* TaN [P-62m], dissolved Os, rich limits set by the pure elements or spontaneous vacancies, ignoring other compounds: DFT-r2SCAN (remark: this method missed its lab check; may not be converged with the cell's size; this route is in doubt) activation energy for Ta-vacancy-mediated diffusion at equilibrium under Ta-rich conditions, referenced to the most stable site 6.12 eV, activation energy for Ta-vacancy-mediated diffusion at equilibrium under N-rich conditions, referenced to the most stable site 3.42 eV